TiCrC2 (R-3m), (11-20) surface, 8.8 Å film / DFT-PBEsol (remark: doubtful) / γ_surf: 3.05 J m⁻²
Cd2Ni3Sn2 (C2/m), (001) facet, film 9.8 angstroms in thickness / PET-OMat-S (machine-learned potential) / γ_surf: 0.77 J m⁻²
GeS2Sn (Cm), (010) facet, film 5.8 angstroms in thickness / PET-OMat-S (machine-learned potential) / γ_surf: 0.31 J m⁻²
Cs2NiF6 (Fm-3m), (110) surface, 6.2 Å film / PET-OMAD-S (machine-learned potential) / γ_surf: 0.14 J m⁻²